DFT results

With r2SCAN with HSE06 band edges, we obtain for GaN(000-1) with a HfGe2 overlayer (remark: this method failed its lab check) an n-SBH of 0.85 eV and a p-SBH of 2.31 eV.
With r2SCAN with hybrid band edges, we obtain for amorphous Ta0.6Ho0.4O2.1 on 4H-SiC (remark: a learned potential made the glass; this method failed a lab check: barrier for electrons; 4f levels left out) a conduction band offset (insulator relative to the semiconductor) of 0.352 eV.
With r2SCAN with HSE06 band edges, we obtain for Y on InAlP2(110) (remark: this method failed a lab check: a barrier's change between two contacts on one III–V crystal; this method failed a lab check: a barrier's change between two nitrides or other such compounds on Si or Ge) an n-SBH of 1.02 eV and a p-SBH of 1.22 eV.
Calculations on CuAlTe2(110) covered by ZnSnSb2(100) with r2SCAN+rVV10 yield an ideal work of separation of 0.35 J/m^2, a shortest nearest-neighbour distance across the interface of 2.49 angstrom and an interface dipole (ID) of -0.34 eV.
With r2SCAN+rVV10, we obtain for Ru(0001) on a HfSiO4(101) substrate an interfacial distance of 2.23 angstrom.
Calculations on As_Si at the WSi2(110)/Si(001) interface (sheet concentration of 0.56×10¹⁴ atoms/cm²) with r2SCAN (remark: a nearly equal site gives another shift; an idealized interface; this method failed its lab check) yield a change in the conduction-band Schottky barrier with dopant segregation (doped − undoped) of -0.09 eV.
Calculations on CaHI(001) covered by Hf3AlN(001) with r2SCAN+rVV10 (remark: this method failed a lab check: work of separation) yield an ideal work of separation of 0.42 J/m^2.
With a dielectric-dependent hybrid + spin-orbit coupling, we obtain for the junction between KTa0.75Nb0.25O3 and Y0.5Bi0.5ScO3 on a (001) SrHf0.5Sn0.5O3 substrate (remark: this method failed a lab check: barrier for electrons) a conduction band offset of the second layer with respect to the first layer of 1.334 eV.
Calculations on Ge(001) with a PdSi overlayer with r2SCAN yield an interfacial energy σ of 0.66 J/m^2.
With r2SCAN+rVV10, we obtain for Hf2S(0001) covered by CoGe2(110) an ideal work of separation of 4.09 J/m^2, a shortest nearest-neighbour distance across the interface of 2.34 angstrom and a contact potential difference V_CPD of 0.01 eV.
With r2SCAN+rVV10, we obtain for MnF2(100) covered by Bi(01-12) (remark: this method failed a lab check: work of separation) an ideal work of separation of 0.37 J/m^2.
Calculations on I4/mcm CuAl2(110) on Pnnm RuP2(101) with r2SCAN+rVV10 yield a shortest nearest-neighbour distance across the interface of 2.31 angstrom and an interface dipole (ID) of -0.33 eV.
Calculations on AgAlTe2(103) covered by AgGaTe2(103), lattice match 3 with r2SCAN+rVV10 with dielectric-dependent hybrid r2SCAN band edges (remark: not checked against measurements) yield a valence band offset of the film with respect to the substrate of 0.38 eV and a conduction band offset of the film with respect to the substrate of -0.75 eV.
Calculations on Si(111) covered by Bi12SiO20(110) with r2SCAN+rVV10 with HSE06 band edges yield a valence band offset of the film with respect to the substrate of -1.81 eV.
With r2SCAN+rVV10 with HSE06 band edges, we obtain for SrCaSn(100) covered by ZnO(10-10) a valence band offset of the film with respect to the substrate of -2.80 eV and a conduction band offset of the film with respect to the substrate of -0.90 eV.
With r2SCAN+rVV10 with HSE06 band edges, we obtain for CaS(100) covered by Sr2Ta2O7(010) a valence band offset of the film with respect to the substrate of -1.71 eV and a conduction band offset of the film with respect to the substrate of -0.75 eV.